At the DFT (r2SCAN) level, Co2PdGe2 [P4/mbm] shows a Co 3d partial density of states at the Fermi level per eV per Co atom of 0.79, a Pd 4d partial density of states at the Fermi level per eV per Pd atom of 0.31, a Ge 4s partial density of states at the Fermi level per eV per Ge atom of 0.026 and a Ge 4p partial density of states at the Fermi level per eV per Ge atom of 0.17.

At the DFT (r2SCAN) level, ScZrCoNi [F-43m] shows a Sc 3d partial density of states at the Fermi level per eV per Sc atom of 0.52, a Zr 4d partial density of states at the Fermi level per eV per Zr atom of 0.77, a Co 3d partial density of states at the Fermi level per eV per Co atom of 0.38 and a Ni 3d partial density of states at the Fermi level per eV per Ni atom of 0.78.

At the r²SCAN+rVV10 level, La6Ge2SbSe3 [C2/m] shows a Se 4p partial density of states at the Fermi level per eV per Se atom of 0.036.

At the DFT (r2SCAN) level, CaPdAs [P-6m2] shows a Ca 3d partial density of states at the Fermi level per eV per Ca atom of 0.21, a Pd 4d partial density of states at the Fermi level per eV per Pd atom of 0.33, an As 4s partial density of states at the Fermi level per eV per As atom of 0.020 and an As 4p partial density of states at the Fermi level per eV per As atom of 0.64.

At the DFT (r2SCAN) level, YScCo2Ga [Imm2] shows an Y 4d partial density of states at the Fermi level per eV per Y atom of 0.52, a Sc 3d partial density of states at the Fermi level per eV per Sc atom of 0.63, a Co 3d partial density of states at the Fermi level per eV per Co atom of 0.71, a Ga 4s partial density of states at the Fermi level per eV per Ga atom of 0.028 and a Ga 4p partial density of states at the Fermi level per eV per Ga atom of 0.58.

At the DFT (r2SCAN) level, SrYIn2 [P4/mmm] shows a Sr 4d partial density of states at the Fermi level per eV per Sr atom of 0.42, an Y 4d partial density of states at the Fermi level per eV per Y atom of 0.75, an In 5s partial density of states at the Fermi level per eV per In atom of 0.050 and an In 5p partial density of states at the Fermi level per eV per In atom of 0.42.

At the DFT (r2SCAN) level, ScPtAl5 [P4/mmm] shows a Sc 3d partial density of states at the Fermi level per eV per Sc atom of 0.53, a Pt 5d partial density of states at the Fermi level per eV per Pt atom of 0.14 and an Al 3p partial density of states at the Fermi level per eV per Al atom of 0.20.

According to DFT (r2SCAN), CeBiPuO2 [I4mm] has a Ce 5d partial density of states at the Fermi level per eV per Ce atom of 0.13, a Ce 4f partial density of states at the Fermi level per eV per Ce atom of 2.08, a Bi 6s partial density of states at the Fermi level per eV per Bi atom of 0.010, a Bi 6p partial density of states at the Fermi level per eV per Bi atom of 0.57, a Pu 6d partial density of states at the Fermi level per eV per Pu atom of 0.13 and a Pu 5f partial density of states at the Fermi level per eV per Pu atom of 1.41.

At the DFT (r2SCAN) level, Ba2RhAg [P2_1/m] shows a Ba 5d partial density of states at the Fermi level per eV per Ba atom of 0.16, a Rh 4d partial density of states at the Fermi level per eV per Rh atom of 0.18 and an Ag 4d partial density of states at the Fermi level per eV per Ag atom of 0.013.

According to DFT (r2SCAN), Sc3Cu2Ag3 [P-62m] has a Sc 3d partial density of states at the Fermi level per eV per Sc atom of 0.88, a Cu 3d partial density of states at the Fermi level per eV per Cu atom of 0.062 and an Ag 4d partial density of states at the Fermi level per eV per Ag atom of 0.052.

At the DFT (r2SCAN) level, Ti4NbN [C2/c] shows a Ti 3d partial density of states at the Fermi level per eV per Ti atom of 0.73, a Nb 4d partial density of states at the Fermi level per eV per Nb atom of 0.78 and a N 2p partial density of states at the Fermi level per eV per N atom of 0.058.

At the DFT (r2SCAN) level, Nb12Sn3Sb [Pmmm] shows a Nb 4d partial density of states at the Fermi level per eV per Nb atom of 1.63, a Sn 5s partial density of states at the Fermi level per eV per Sn atom of 0.037, a Sn 5p partial density of states at the Fermi level per eV per Sn atom of 0.35, a Sb 5s partial density of states at the Fermi level per eV per Sb atom of 0.033 and a Sb 5p partial density of states at the Fermi level per eV per Sb atom of 0.19.

At the DFT (r2SCAN) level, Ca3ZnIn [Cmcm] shows a Ca 3d partial density of states at the Fermi level per eV per Ca atom of 0.47, a Zn 3d partial density of states at the Fermi level per eV per Zn atom of 0.007, an In 5s partial density of states at the Fermi level per eV per In atom of 0.014 and an In 5p partial density of states at the Fermi level per eV per In atom of 0.76.

At the DFT (r2SCAN) level, Zr2TiPd4As4 [Pm] shows a Zr 4d partial density of states at the Fermi level per eV per Zr atom of 0.27, a Ti 3d partial density of states at the Fermi level per eV per Ti atom of 0.34, a Pd 4d partial density of states at the Fermi level per eV per Pd atom of 0.076, an As 4s partial density of states at the Fermi level per eV per As atom of 0.004 and an As 4p partial density of states at the Fermi level per eV per As atom of 0.066.

At the DFT (r2SCAN) level, Zn7Ga2 [P-31m] shows a Zn 3d partial density of states at the Fermi level per eV per Zn atom of 0.008, a Ga 4s partial density of states at the Fermi level per eV per Ga atom of 0.083 and a Ga 4p partial density of states at the Fermi level per eV per Ga atom of 0.29.

According to r²SCAN+U, MnWO4 [I-4m2] has a Mn 3d partial density of states at the Fermi level per eV per Mn atom of 0.090, a W 5d partial density of states at the Fermi level per eV per W atom of 0.042 and an O 2p partial density of states at the Fermi level per eV per O atom of 0.024.